Crystal  Symmetry  Theory  Unit-cell parameter a [Å]  measured
β-Ti3Au  Pm-3n  PBE0  5.094  a = 5.095 Å (A15)